Computed values

MACE-MPA-0 (machine-learned potential) gives Cd4Zn2SeS3Te2 (space group C2) (-3% biaxial strain in the (001) plane) a volume of 27.1 Å^3/atom.